Crystal, Space group, Case, Functional, Remark, Result, experimental value
Hg5ZnSe2Te4, P3m1, -, PBEsol, -, heat of formation -0.19 eV/atom, -
Ga2In2AlN5, "R-3m, No. 166", lattice fixed to that of Sc2In2AlN5, LDA, -, calculated energy gap 0.45 eV, -
Al4N3P, "P-43m, No. 215", -, vdW-DF-cx, -, heat of formation -1.14 eV/atom, -
CsCl-type RhIn, "Pm-3m, No. 221", ε_biax = -1.6% in the (110) plane, PBEsol, without LO-TO splitting, maximum zone-center phonon frequency (no LO-TO splitting) 204 cm-1, -
Fe2Pd, Fd-3m, -, r2SCAN, -, elastic stiffness c44 111.3 GPa; maximum atom-resolved spin moment 2.928 μ_B; VRH Poisson's ratio 0.286; longitudinal wave velocity of the polycrystalline aggregate 5.575 km/s; polycrystalline shear wave velocity 3.052 km/s; Debye temperature derived from elastic moduli 429.9 K, -
MnGa2, "P4/mmm, No. 123", -, rSCAN, -, N(E) within ~0.2 eV of EF 0.390 states/eV per atom; average vF 6.127 10⁵ m/s; spin polarization around the Fermi energy -7.01 %; maximum atom-resolved spin moment 2.395 μ_B, -
Na2AuCoO4, "Cm, No. 8", ε_biax = +1.5% in the (100) plane, PBEsol, doubtful: it relaxed to a cell whose proportions differ from the given one's by over 8%, net magnetic moment μ 0.00 μ_B/atom, -
β-germanium(IV) nitride, "P63/m, No. 176", -, LDA (VWN), -, calculated minimum direct energy gap 2.138 eV, -
Ti2HfZn3, "P4/mmm, No. 123", -, rev-vdW-DF2, doubtful: it includes the strain energy of another functional's geometry, heat of formation -0.20 eV/atom, -
SrZnGaGe2, "I-4m2, No. 119", lattice fixed to that of SrMgGaGe2, HSE06, -, N(E) within ~0.2 eV of EF 0.303 states/eV per atom, -
Cu2CdSiSeSTe2, P1, -, r2SCAN, -, hole effective mass (harmonic mean over directions) 0.260 m_0; highest zone-center phonon frequency of the computed cell 441.9 cm-1; enthalpy of mixing ΔH_mix from the C2 end members Cu2CdSiS2Te2 and Cu2CdSiSe2Te2 0.446 meV per atom, -
MnFeNiGa, F-43m, -, MACE-MPA-0 (machine-learned potential), -, heat of formation -0.18 eV/atom, -
NbPd2Cu, P4/mmm, -, PBEsol+SOC, "doubtful: a missing or small moment may come from starting with too little spin, or none", net magnetic moment μ 0.00 μ_B/atom, -
Sr6As3ICl2, "C2/m, No. 12", -, MACE-MPA-0 (machine-learned potential), -, heat of formation -1.65 eV/atom, -
Ca3PdAs4, "Immm, No. 71", -, BEEF-vdW, -, volume 25.2 Å³/atom, -
Cu3Sn, "P63/mmc, No. 194", ε_biax = +2% in the (0001) plane, r2SCAN, -, lattice parameter a 5.647 Å; c 4.166 Å; density 8.929 g/cm³; mean nearest-neighbour distance 2.606 Å; shortest Cu nearest-neighbour distance 2.565 Å; d_max from Cu to its first coordination shell 3.054 Å, unstrained Cu3Sn (phase not stated): density = 8.9 g/cm³ (298 K)
InGa3Te2S2, "P3m1, No. 156", -, HSE06+D3(BJ), -, calculated energy gap 0.69 eV, -
In2AlSb3, "Cm, No. 8", -, PBEsol, -, lowest ω_opt(Γ) (< 0 if imaginary) 38.65 cm-1, -
Ba4N2HI, R-3m, -, PBEsol, -, incompressibility 38 GPa, -
Mo2RhCo, Pmmm, -, r2SCAN, -, N(E) within ~0.2 eV of EF 0.571 states/eV per atom; average vF 5.223 10⁵ m/s, -
fergusonite lanthanum niobate, "C2/c, No. 15", ε_biax = +2% in the (010) plane, r2SCAN, -, d_max from O to its first coordination shell 1.906 Å; ε⊥ (normal to the (010) plane) -1.548 %, -
VTlF3, Pm-3m, -, HSE06, -, volume 15.0 Å³/atom, -
B3 quicklime, -, -, AFQMC, -, E_coh 5.225 eV/atom, CaO (Fm-3m): cohesive energy = 5.5 eV per atom (from formation heats)
Ti3NbMoGa3, P4mm, -, SevenNet-l3i5 (machine-learned potential), doubtful: it relaxed to a cell whose proportions differ from the given one's by over 8%, heat of formation -0.30 eV/atom, -
PTO (PbTiO3), "P21/m, No. 11", ε_biax = +3% in the (100) plane, PBEsol, -, static dielectric constant 28.2, "unstrained PbTiO3 (tetragonal perovskite, P4mm): static permittivity = 200 (298 K)"
Rb2AgAuTe2, P-6m2, -, PBEsol, without LO-TO splitting, maximum zone-center phonon frequency (no LO-TO splitting) 148 cm-1, -
MoSnS2Te2, C2, -, HSE06, -, calculated minimum direct energy gap 1.338 eV; hole effective mass (harmonic mean over directions) 0.399 m_0, -
PbHg2S3, Cc, on the lattice of CdHg2S3, PBE0, "doubtful: a control may not isolate what it is meant to, or may not be quite as described", calculated minimum direct energy gap 2.957 eV, -
Rh4SiP, "R-3m, No. 166", -, r2SCAN, -, calculated energy gap 0.00 eV, -
Ga4AlP4As, I-4m2, -, AM05, -, volume 20.7 Å³/atom, -
BeZnSi2SbP3, "P1, No. 1", -, PBEsol, -, volume 19.3 Å³/atom, -
Ba4PI2Br3, "Cm, No. 8", -, LDA, doubtful, hole effective mass (harmonic mean over directions) 2.744 m_0, -